Simulation summary

According to r²SCAN on r²SCAN+rVV10 geometries, one triplet O2 molecule in amorphous SiO2 of low density (at one cell's bottleneck, in a ring of 8 Si and 8 O atoms, centred 2.37 Å from the nearest atom of the undisturbed glass, closest contact O to O 2.59 Å) (remark: not checked against measurements; the glass is a bond-switching model; the search can miss sites where the gas takes an electron or reacts) has a bottleneck energy of the easiest permeation path through the glass, relative to the permeant in vacuum of 0.50 eV and an overall diffusion barrier along the optimal minimum-energy path (MEP) through the glass, referenced to the lowest-energy site of 0.60 eV.